First-principles data

[PBEsol] Au-Mg-Cu compound Au3Mg2Cu2 [No. 107]: electronic DOS in a window of about ±0.4 eV centered on the Fermi energy = 0.311 states/eV per atom
[HSE12s] La3Pt9ZnB2 (lanthanum platinum zinc boride) [No. 164], point defect P_B, substituted fraction x = 1/4: electronic DOS in a window of about ±0.4 eV centered on the Fermi energy = 0.222 states/eV per atom
[PBEsol] V9S8 [P1], neutral V vacancy (site 5 of 9), 34-atom cell (remark: doubtful: the average over energy may be far from the value at the Fermi level itself, and can even change the other way): electronic DOS in a window of about ±0.4 eV centered on the Fermi energy = 0.660 states/eV per atom
[GFN1-xTB (tight binding)] TiPt2S2Se4 [No. 164] (remark: doubtful: it relaxed to a cell whose proportions differ from the given one's by over 8%): electronic DOS in a window of about ±0.4 eV centered on the Fermi energy = 1.014 states/eV per atom
[MS-PBEl] Ag-In compound AgIn2 [No. 225], neutral point defect In_Ag, 24-atom host supercell (remark: doubtful): electronic DOS in a window of about ±0.4 eV centered on the Fermi energy = 0.376 states/eV per atom
[SOGGA] Mo2VSnS8 (molybdenum vanadium tin sulfide) [No. 156], point defect Sb_Mo (site 1 of 2), substituted fraction x = 1/6: electronic DOS in a window of about ±0.4 eV centered on the Fermi energy = 0.303 states/eV per atom, near-E_F spin polarization = -15.62 %, total spin magnetic moment of the cell = 2.253 μ_B, max. atomic spin moment m_s = 0.747 μ_B
[r²SCAN+D3(BJ)] Au2InAl3 [P-4m2], Ge substituting for In, 1 in 4: electronic DOS in a window of about ±0.4 eV centered on the Fermi energy = 0.268 states/eV per atom
[r2SCAN] Mg3La3Ir2Au [P31m], neutral Mg-on-Ir antisite, 27-atom cell: electronic DOS in a window of about ±0.4 eV centered on the Fermi energy = 0.662 states/eV per atom
[HISS] VNi5In [P4/mmm]: electronic DOS in a window of about ±0.4 eV centered on the Fermi energy = 0.406 states/eV per atom
[rVV10] 1T-PtSe2 [P-3m1], Ru substituting for Pt, 1 in 9: electronic DOS in a window of about ±0.4 eV centered on the Fermi energy = 0.351 states/eV per atom
[PBEsol] Sr2ScTiO6 (strontium scandium titanium oxide) [No. 12], neutral point defect Sc_Sr, 30-atom host supercell: electronic DOS in a window of about ±0.4 eV centered on the Fermi energy = 0.497 states/eV per atom, near-E_F spin polarization = -22.91 %, total spin magnetic moment of the cell = 1.902 μ_B, max. atomic spin moment m_s = 0.287 μ_B
[mTASK] Ca-In-Ga compound CaIn6Ga [No. 123]: electronic DOS in a window of about ±0.4 eV centered on the Fermi energy = 0.365 states/eV per atom